DFT results

At the GGA-PBEsol level, CuInSi2O6 (R32) shows a ΔE_f of -1.9 eV atom⁻¹.
According to GGA-PBEsol, Na2ZnO2 (I4/mmm) has a ΔE_f of -1.4 eV atom⁻¹. Experiment gives Na2ZnO2 (phase not stated) a formation enthalpy of -188 kcal/mol (298 K).
According to DFT-LDA, tetragonal ordered In₀.₅Ga₀.₃₇₅Al₀.₁₂₅P (#115) (remark: doubtful: it includes the strain energy of another functional's geometry) has a ΔE_f of -0.3 eV atom⁻¹.
According to GGA-PBEsol, tetragonal Ru₂TiMg (#123) has a θ_D from the mean sound velocity of 427.9 K.
According to GFN1-xTB (tight binding), hexagonal ordered W₀.₅Mo₀.₅S₂ (#187) (remark: doubtful: it relaxed to a cell whose proportions differ from the given one's by over 8%) has a lowest ω_opt(Γ) (< 0 if imaginary) of 22.71 cm^-1.
According to r²SCAN, monoclinic Sc₃Na₂KSe₆ (#8) (remark: without LO-TO splitting) has a maximum zone-center phonon frequency (no LO-TO splitting) of 292 cm^-1.
According to MACE-MPA-0 (machine-learned potential), monoclinic ScZnAgSe₃ (#8) has a lowest ω_opt(Γ) (< 0 if imaginary) of 34.40 cm^-1.
According to r²SCAN, tetragonal ordered Mg₀.₅Cd₀.₂₅Zn₀.₂₅O (#115) (ε_[001] = +1%, uniaxial) has a lowest ω_opt(Γ) (< 0 if imaginary) of 77.75 cm^-1, a direction-averaged optical dielectric constant of 3.696 and a directionally averaged long-wavelength refractive index of 1.923.
According to DFT-LDA, tetragonal B₂NP (#115) ((001) in-plane biaxial strain of +2.4%) has a computed energy gap of 0.4 eV.
At the SevenNet-l3i5 (machine-learned potential) level, tetragonal ZnRuBa₂N (#123) (remark: doubtful: it relaxed to a cell whose proportions differ from the given one's by over 8%) shows a lowest ω_opt(Γ) (< 0 if imaginary) of -475.2 cm^-1.
At the r²SCAN level, monoclinic Al₄ScLuS₈ (#12) shows a ΔE_f of -1.4 eV atom⁻¹.
At the r2SCAN+rVV10 level, rhombohedral ZnCo₄Ti₃ (#166) shows a magnetic moment per atom of 0.3 Bohr magnetons per atom.
At the HSE level, trigonal CuAu₂Pt₃ (#164) (ε_[1-100] = -1.5%, uniaxial) shows a mean density of states in a window of roughly ±0.2 eV centred on E_F of 0.344 states/eV per atom, an elastic strain energy of 2.650 meV atom⁻¹ and a tension-positive uniaxial stress of -3.660 GPa.
At the r²SCAN level, hexagonal PdLaSi (#187) (ε_[1-100] = -1.2%, uniaxial) shows an average lateral strain of 0.482 %.
At the rev-vdW-DF2 level, trigonal Cu₂YLaGe₂ (#164) shows a mean density of states in a window of roughly ±0.2 eV centred on E_F of 0.334 states/eV per atom.
At the GGA-PBEsol level, hexagonal Al₂Cu₄HfY (#187) shows a bulk elastic modulus of 118 GPa.
At the GGA-PBEsol level, tetragonal ordered Ba₀.₂₅Sr₀.₇₅SnO₃ (#123) (remark: without LO-TO splitting) shows a maximum zone-center phonon frequency (no LO-TO splitting) of 772 cm^-1.
At the optB86b-vdW level, tetragonal AlMnSi (#139) shows a ΔE_f of -0.3 eV atom⁻¹.
According to TM, trigonal FeKO₆Cl (#149) has a V/N of 13 Å³ per atom.
At the HSE03 level, tetragonal Au₂VNb (#123) ((110) in-plane biaxial strain of +1.5%) shows a mean density of states in a window of roughly ±0.2 eV centred on E_F of 0.747 states/eV per atom, a mean magnitude of the group velocity on the Fermi surface of 3.807 10⁵ m/s, an elastic strain energy of 2.276 meV atom⁻¹ and a mean in-plane stress σ_∥ (positive = tensile) of 3.014 GPa.
According to GGA-PBEsol, orthorhombic B₃NP₂ (#44) (ε_[001] = +3.6%, uniaxial) (remark: without LO-TO splitting) has a maximum zone-center phonon frequency (no LO-TO splitting) of 945 cm^-1.
According to DFT-LDA, Ge3C (P63mc) has a ΔE_f of 0.6 eV atom⁻¹.
According to r²SCAN, Ga7Sb5As2 (R3m) (at 4 GPa) (remark: without LO-TO splitting) has a maximum zone-center phonon frequency (no LO-TO splitting) of 273 cm^-1.
According to r²SCAN, cubic Ga₂Sc₆N (#225) (+1% (001) biaxial strain, out-of-plane dimension fixed) has a mean density of states in a window of roughly ±0.2 eV centred on E_F of 0.934 states/eV per atom, an elastic strain energy of 2.302 meV atom⁻¹ and a mean in-plane stress σ_∥ (positive = tensile) of 1.871 GPa.